Simulation summary

LiZnP in F-43m; LAK; calculated Eg,dir − Eg (LAK) 0.73 eV